According to rev-vdW-DF2, the reaction Rh(EtCp)(chd)* + H* → Rh(chd)* + EtCpH* on Rh(211) precovered with 11.2 H per nm² (1.78 nm² cell, EtCpH: 1-ethylcyclopentadiene, chd: 1,3-cyclohexadiene) (remark: an earlier saddle may be higher) has a Rh-C bond length in the transition state (breaking bond) of 2.88 Å, a C–H distance in the transition state, forming bond of 1.44 Å, an abs(ν_imag) at the TS, rigid slab of 862 1/cm, a net atomic Bader charges summed over the adsorbate in the transition state of 0.11 e and a ΔE_ZPE‡ for the forward reaction of -0.05 eV.